DFT results

| crystal | case | theory | remark | result |
|---|---|---|---|---|
| cluster of 5 Mo atoms on the bare ZrN(100) surface | lowest in energy among the heaped or upright isomers | r²SCAN+rVV10 | - | minimum intra-cluster Mo-Mo bond length 2.44 Å; d_min(N_surf) 2.06 Å; qB(cluster) -0.42 e; sum of the Hirshfeld spin moments of the cluster atoms 0.0 Bohr magnetons; cluster adhesion energy referenced to the unrelaxed gas-phase cluster in its supported shape (positive means bound) 11.78 eV |
| Mo_2 cluster on the clean α-Al2O3(0001) surface | most stable of the structures adsorbed flat | r²SCAN+rVV10 | the flat form isn't level | minimum intra-cluster Mo-Mo bond length 2.06 Å; d_min(O_surf) 2.18 Å; qB(cluster) 0.25 e; sum of the Hirshfeld spin moments of the cluster atoms 0.4 Bohr magnetons; cluster adhesion energy referenced to the unrelaxed gas-phase cluster in its supported shape (positive means bound) 2.62 eV |
| Mo_5 on TiN(111):NH, with NH in all sites of the next N layer | lowest in energy among the heaped or upright isomers | r²SCAN+rVV10 | an idealized termination | minimum intra-cluster Mo-Mo bond length 2.17 Å; d_min(N_surf) 2.08 Å; qB(cluster) 2.02 e; sum of the Hirshfeld spin moments of the cluster atoms 0.0 Bohr magnetons; cluster adhesion energy referenced to the unrelaxed gas-phase cluster in its supported shape (positive means bound) 7.15 eV |
| cluster of 2 Mo atoms on the bare AlN(10-10) surface | most stable of the structures adsorbed flat | r²SCAN+rVV10 | - | minimum intra-cluster Mo-Mo bond length 2.16 Å; d_min(N_surf) 2.05 Å; qB(cluster) -0.02 e; sum of the Hirshfeld spin moments of the cluster atoms 0.0 Bohr magnetons; cluster adhesion energy referenced to the unrelaxed gas-phase cluster in its supported shape (positive means bound) 4.23 eV |
| a 2-atom Mo cluster on Si(110), with one H on each top Si atom | lowest form found, including any reaction with the surface | r²SCAN+rVV10 | it reacts with the surface, and a lower structure may well be missing | minimum intra-cluster Mo-Mo bond length 2.24 Å; d_min(H_surf) 1.70 Å; sum of the Hirshfeld spin moments of the cluster atoms 0.0 Bohr magnetons; cluster adhesion energy referenced to the unrelaxed gas-phase cluster in its supported shape (positive means bound) 4.32 eV |
| 4-atom molybdenum cluster adsorbed on the α-cristobalite SiO2(101) surface bearing 2.4 trimethylsiloxy and 2.4 OH groups per nm² | lowest in energy among the heaped or upright isomers | r²SCAN+rVV10 | may include a change of the surface itself; an atom lies within the surface | minimum intra-cluster Mo-Mo bond length 2.09 Å; d_min(H_surf) 2.10 Å; qB(cluster) 0.36 e; sum of the Hirshfeld spin moments of the cluster atoms 0.1 Bohr magnetons; cluster adhesion energy referenced to the unrelaxed gas-phase cluster in its supported shape (positive means bound) 2.19 eV |
| 4-atom Mo nanocluster on a single-layer 1T-PtSe2 nanosheet | most stable of the structures adsorbed flat | r²SCAN+rVV10 | the flat form isn't level | minimum intra-cluster Mo-Mo bond length 2.15 Å; d_min(Se_surf) 2.53 Å; qB(cluster) 1.37 e; sum of the Hirshfeld spin moments of the cluster atoms 0.2 Bohr magnetons; cluster adhesion energy referenced to the unrelaxed gas-phase cluster in its supported shape (positive means bound) 4.65 eV |